- BiKZn (space group P4/nmm, #129): HSE calculated band gap 0.00 eV
- magnesium boron nitride (space group P4/mmm, #123): MS1 calculated band gap 0.62 eV
- wurtzite indium antimonide (space group P6₃mc, #186): vdW-DF3-opt2 calculated band gap 0.00 eV [experiment: InSb (zincblende, F-43m): band gap 0.18 eV (298 K)]
- Ge₇Si (space group P4̄m2, #115), -3% [001] uniaxial strain: M06 calculated band gap 0.88 eV
- W4Cr9 (space group R-3m), -1.6% biaxial strain in the (0001) plane: HSE calculated band gap 0.00 eV
- Al₄Ga₂P₃Sb₃ (space group P4̄m2, #115): rMGGAC calculated band gap 1.24 eV
- ytterbium(II) iodide (space group Pnnm, #58), under +3.6% shear between [001] and [100]: HSE (remark: doubtful: two programs disagree under PBEsol; 4f levels left out) calculated band gap 4.64 eV
- Tl3AsSe3 (space group R3m), +2.25% uniaxial strain along [1-100], other dimensions held: GW (G0W0 from PBEsol) calculated band gap 0.95 eV [experiment: unstrained Tl3AsSe3 (R3m): band gap 1.3 eV]
- Ag₂Se₂SiTe₂Zn (space group C2, #5): HSEsol calculated band gap 1.13 eV
- CsFGeO₃Pb (space group P6̄m2, #187): r2SCAN0 calculated band gap 5.36 eV
- Al₂GeS (space group I4̄2d, #122), under 4 GPa: B1WC calculated band gap 1.76 eV
- BaCu₂P₂ (space group P4/nmm, #129), +1.5% biaxial strain parallel to (001): GGA-PBEsol calculated band gap 0.00 eV
- Ba₃Lu₂S₆ (space group I4/mmm, #139): r²SCAN calculated band gap 1.86 eV
- GaNi₇ (space group I4/mmm, #139): BLYP calculated band gap 0.00 eV
- AsGa₄N₂P (space group P3m1, #156), 10% unlike-species pairs, P3m1 ordering: PBEsol+D3(BJ) calculated band gap 0.00 eV
- In₂Mg₃Pd₄ (space group P3̄m1, #164): HSE calculated band gap 0.00 eV